Calculated properties

With DFT (r2SCAN), we obtain for Br trapped at a vacancy of Al in Ni2Al3 in P-3m1 (the lowest of the inequivalent Al sites, Br next to 5 Ni and 3 Al) (remark: rough, from a coarse k-mesh) a relaxation volume ΔV_rel of 7.8 Å³.
Calculations on C on O's site next to N on O's site in HfO2 in Pca21 (in its lowest form at each charge) with DFT (r2SCAN) (remark: not checked against measurements) yield a relaxation volume (charge state +1, electron reservoir at the VBM) of 4.8 Å³, a charge-state +1 relaxation volume, Fermi level pinned to the conduction band edge of 6.6 Å³, a linear strain dependence of the formation energy under in-plane biaxial tension on (001), defect charge +1, Fermi level pinned at the valence band edge of -297 meV/% and a strain derivative of the defect formation energy under uniaxial tension along [100], charge state +1, Fermi level at the VBM of -137 meV/%.
Calculations on Si_{Al}-Li_{Al} in aluminum nitride (in its lowest form at each charge) with DFT (r2SCAN) (remark: not checked against measurements) yield a relaxation volume in charge state 0 of -0.7 Å³, a slope of the defect formation energy versus biaxial strain in the (001) plane (tensile positive) for charge state 0 of -48 meV/%, a strain sensitivity of the defect formation energy under [100] uniaxial tensile stress, signed minimum over orientations (q = 0) of -28 meV/% and a strain sensitivity of the defect formation energy under [100] uniaxial tensile stress, signed maximum over orientations (q = 0) of -11 meV/%.
Calculations on P_{i} in titanium in P6_3/mmc (most stable site, P next to 6 Ti) with DFT (r2SCAN) (remark: rough, from a coarse k-mesh) yield a relaxation volume ΔV_rel of 21.1 Å³.
Calculations on V_{Be}-Mg_{Be} in wurtzite beryllium oxide in P6_3mc (in the lowest form on its migration path) with DFT (PBEsol) (remark: a rival form or path lies close; not checked against measurements) yield a relaxation volume (charge state -2, electron reservoir at the VBM) of 13.5 Å³ and a charge-state -2 relaxation volume, Fermi level pinned to the conduction band edge of -1.9 Å³.
Calculations on Zr_{i} in zircon-type hafnium silicate (in the lowest form on its migration path) with DFT (PBEsol) (remark: not checked against measurements) yield a relaxation volume (charge state +2, electron reservoir at the VBM) of 14.8 Å³ and a charge-state +2 relaxation volume, Fermi level pinned to the conduction band edge of 22.1 Å³.
Calculations on B on Si's site next to Cl on C's site in 4H-SiC in P63mc (in its lowest form at each charge) with DFT (r2SCAN) (remark: not checked against measurements) yield a relaxation volume (charge state +1, electron reservoir at the VBM) of 4.6 Å³, a charge-state +1 relaxation volume, Fermi level pinned to the conduction band edge of 4.9 Å³, a linear strain dependence of the formation energy under in-plane biaxial tension on (001), defect charge +1, Fermi level pinned at the valence band edge of -190 meV/%, a minimum ∂E_form/∂ε over orientations, uniaxial tension along [100] with lateral relaxation, charge state +1, Fermi level at E_v of -102 meV/% and a max ∂E_form/∂ε for [100] uniaxial stress, tension positive, maximum taken over orientations, charge state q = +1, ε_F = VBM of -41 meV/%.
Calculations on interstitial S in Si2N2O in Cmc21 (in the lowest form on its migration path) with DFT (PBEsol) (remark: a rival form or path lies close; not checked against measurements) yield a relaxation volume in charge state 0 of 5.2 Å³.
Calculations on F on O's site next to Y on Zr's site in monoclinic ZrO2 in P21/c (in its lowest form at each charge) with DD-r²SCAN (remark: not checked against measurements) yield a relaxation volume (charge state +1, electron reservoir at the VBM) of 5.7 Å³ and a charge-state +1 relaxation volume, Fermi level pinned to the conduction band edge of 6.0 Å³.
Calculations on N_{O}-Ga_{Si} in low quartz (silica) (in its lowest form at each charge) with hybrid DFT (HSE06) (remark: not checked against measurements) yield a relaxation volume in charge state 0 of 15.3 Å³.
With DFT (r2SCAN), we obtain for Si_{Sb} in gallium antimonide (in its lowest form at each charge) (remark: not checked against measurements) a relaxation volume (charge state -1, electron reservoir at the VBM) of -16.9 Å³, a charge-state -1 relaxation volume, Fermi level pinned to the conduction band edge of -39.5 Å³, a linear strain dependence of the formation energy under in-plane biaxial tension on (001), defect charge -1, Fermi level pinned at the valence band edge of 65 meV/% and a strain derivative of the defect formation energy under uniaxial tension along [110], charge state -1, Fermi level at the VBM of 32 meV/%.
With DFT (r2SCAN), we obtain for Rh_{In} in indium phosphide (in its lowest form at each charge) (remark: the spin is unsure) a relaxation volume in charge state 0 of -16.3 Å³, a minimum dE_f/dε over defect orientations for biaxial tensile strain in the (001) plane, charge state 0 of -1 meV/%, an upper bound over defect orientations of the formation energy change per unit tensile biaxial strain in the (001) plane, defect charge 0 of 95 meV/%, a strain sensitivity of the defect formation energy under [110] uniaxial tensile stress, signed minimum over orientations (q = 0) of 0 meV/% and a strain sensitivity of the defect formation energy under [110] uniaxial tensile stress, signed maximum over orientations (q = 0) of 47 meV/%.
With DD-r²SCAN, we obtain for H_{i}-Ag_{Si} in silicon (in its lowest form at each charge) (remark: the spin is unsure) a relaxation volume in charge state 0 of 13.8 Å³, a slope of the defect formation energy versus biaxial strain in the (001) plane (tensile positive) for charge state 0 of -108 meV/%, a strain sensitivity of the defect formation energy under [110] uniaxial tensile stress, signed minimum over orientations (q = 0) of -72 meV/% and a strain sensitivity of the defect formation energy under [110] uniaxial tensile stress, signed maximum over orientations (q = 0) of -29 meV/%.
Calculations on V_{N}-Sn_{Ga} in gallium nitride (in its lowest form at each charge) with hybrid DFT (HSE06) (remark: not checked against measurements) yield a relaxation volume (charge state +2, electron reservoir at the VBM) of 7.0 Å³, a charge-state +2 relaxation volume, Fermi level pinned to the conduction band edge of 19.2 Å³, a linear strain dependence of the formation energy under in-plane biaxial tension on (001), defect charge +2, Fermi level pinned at the valence band edge of -162 meV/%, a minimum ∂E_form/∂ε over orientations, uniaxial tension along [100] with lateral relaxation, charge state +2, Fermi level at E_v of -78 meV/% and a max ∂E_form/∂ε for [100] uniaxial stress, tension positive, maximum taken over orientations, charge state q = +2, ε_F = VBM of -43 meV/%.
With DD-r²SCAN, we obtain for Ga_{Al}-Cl_{O} in α-alumina in R-3c (in its lowest form at each charge) (remark: not checked against measurements) a relaxation volume (charge state +2, electron reservoir at the VBM) of 16.6 Å³ and a charge-state +2 relaxation volume, Fermi level pinned to the conduction band edge of 32.7 Å³.
With DFT (r2SCAN), we obtain for V_{B}-Zr_{B} in boron nitride in F-43m (in the lowest form on its migration path) (remark: not checked against measurements) a relaxation volume (charge state -2, electron reservoir at the VBM) of 16.8 Å³ and a charge-state -2 relaxation volume, Fermi level pinned to the conduction band edge of 15.8 Å³.
Calculations on Fe_{i} in zirconium silicate in I4_1/amd (in the lowest form on its migration path) with DFT (PBEsol) (remark: not checked against measurements) yield a relaxation volume (charge state +3, electron reservoir at the VBM) of 11.3 Å³ and a charge-state +3 relaxation volume, Fermi level pinned to the conduction band edge of 23.7 Å³.
With DD-r²SCAN, we obtain for Ti on Zn's site in zinc-blende ZnSe in F-43m (in its lowest form at each charge) (remark: not checked against measurements) a relaxation volume in charge state 0 of 9.2 Å³, a slope of the defect formation energy versus biaxial strain in the (001) plane (tensile positive) for charge state 0 of -32 meV/% and a slope of defect formation energy vs. axial tensile strain, uniaxial stress in the [110] direction, q = 0 of -16 meV/%.
Calculations on interstitial He in zinc-blende GaAs in F-43m (in the lowest form on its migration path) with hybrid DFT (HSE06) (remark: the same calculation in r2SCAN missed its lab check) yield a relaxation volume in charge state 0 of 4.2 Å³.
With DFT (r2SCAN), we obtain for interstitial C at the perfect 60° dislocation in C in Fd-3m (Burgers vector 1/2⟨110⟩, line along ⟨110⟩, glide plane (111), core structure: glide set, with a 5/7 ring and its core atoms paired along the line, one defect per 10.1 Å of line) a bulk defect relaxation volume (q = 0) of 10.9 Å³.
With DD-r²SCAN, we obtain for V_{Al}-Si_{Al} in aluminum arsenide (in its lowest form at each charge) (remark: not checked against measurements) a relaxation volume (charge state -1, electron reservoir at the VBM) of -13.6 Å³, a charge-state -1 relaxation volume, Fermi level pinned to the conduction band edge of -10.7 Å³, a (dE_f/dε_∥)_min over orientations, (001) biaxial strain, tension positive, q = -1, E_F = E_VBM of 59 meV/%, a (dE_f/dε_∥)_max over orientations, (001) biaxial strain, tension positive, q = -1, E_F = E_VBM of 81 meV/%, a minimum ∂E_form/∂ε over orientations, uniaxial tension along [110] with lateral relaxation, charge state -1, Fermi level at E_v of 5 meV/% and a max ∂E_form/∂ε for [110] uniaxial stress, tension positive, maximum taken over orientations, charge state q = -1, ε_F = VBM of 60 meV/%.
Calculations on Zn_{Ga}-C_{O} in beta-gallium oxide (in its lowest form at each charge) with hybrid DFT (HSE06) (remark: not checked against measurements) yield a relaxation volume in charge state 0 of 8.1 Å³.
With DFT (r2SCAN), we obtain for interstitial C next to a vacancy of Al in Al2La in Fd-3m (remark: probably only metastable against splitting into two defects) a defect relaxation volume (192-site supercell) of 1.2 Å³, a separation between the defect atom and its nearest Al neighbour of 1.97 Å, a C–vacancy-centre distance of 1.77 Å and a Bader net charge of the carbon atom forming the defect of -2.35 e.
With DFT (r2SCAN), we obtain for P_{Ge}-Al_{Ge} in alpha-quartz germanium dioxide (in its lowest form at each charge) (remark: not checked against measurements) a relaxation volume in charge state 0 of -4.5 Å³, a slope of the defect formation energy versus biaxial strain in the (001) plane (tensile positive) for charge state 0 of 4 meV/%, a strain sensitivity of the defect formation energy under [100] uniaxial tensile stress, signed minimum over orientations (q = 0) of -15 meV/% and a strain sensitivity of the defect formation energy under [100] uniaxial tensile stress, signed maximum over orientations (q = 0) of 18 meV/%.